Calculations on La2RhPtP2 in P-6m2 with r²SCAN+D3(BJ) yield a density of states within about 0.2 eV of the Fermi energy of 0.299 states/eV per atom.
With HSE06 hybrid DFT, we obtain for the (110) Cu₉Ag surface in P4/mmm, No. 123 (d_slab = 5.5 Å) a work function Φ of 4.47 eV.